At the r2SCAN+rVV10 level, Na2Li2SrBi2 [R-3m, no. 166] shows a 6s-projected electron count per Bi site in the occupied bands of 1.8, a mean energy of the filled bismuth 6s states measured from the valence band edge of -9.97 eV, a 6p-projected electron count per Bi site in the occupied bands of 4.8 and a mean energy of the filled bismuth 6p states measured from the valence band edge of -1.40 eV.
At the r2SCAN level, Ba3Ag2In4 [C2/m, no. 12] shows a 5p-projected electron count per Ba site in the occupied bands of 6.0, a DOS-weighted average of E − EF over occupied Ba 5p states of -13.76 eV, a 4d-projected electron count per Ag site in the occupied bands of 9.9, a DOS-weighted average of E − EF over occupied Ag 4d states of -4.63 eV, a 5s-projected electron count per In site in the occupied bands of 1.4 and a DOS-weighted average of E − EF over occupied In 5s states of -5.12 eV.
At the r2SCAN level, NiSc7Cl12 [R-3, no. 148] shows a 3d-projected electron count per Ni site in the occupied bands of 8.7, a mean energy of the filled nickel 3d states measured from the valence band edge of -3.05 eV, a 3d-projected electron count per Sc site in the occupied bands of 1.7, a mean energy of the filled scandium 3d states measured from the valence band edge of -3.01 eV, a 3p-projected electron count per Cl site in the occupied bands of 5.5 and a mean energy of the filled chlorine 3p states measured from the valence band edge of -5.92 eV.
At the r2SCAN level, La2NiIr2 [Immm] shows a 5d-projected electron count per La site in the occupied bands of 2.2, a DOS-weighted average of E − EF over occupied La 5d states of -2.70 eV, a 4f-projected electron count per La site in the occupied bands of 0.2, a DOS-weighted average of E − EF over occupied La 4f states of -2.05 eV, a 3d-projected electron count per Ni site in the occupied bands of 8.8 and a DOS-weighted average of E − EF over occupied Ni 3d states of -1.58 eV.